DFT results

Formula; Symmetry; Case; Theory; Remark; Number of unpaired electrons in the +3 charge state; Number of unpaired electrons in the 0 charge state; Number of unpaired electrons in the -1 charge state; Number of unpaired electrons in the -2 charge state; Number of unpaired electrons in the -5 charge state
GaNbO4; C2/m, #12; V_{Nb} defect; r2SCAN with HSE06 band edges; further charges may be stable; 2; 1; 2; 1; 0.00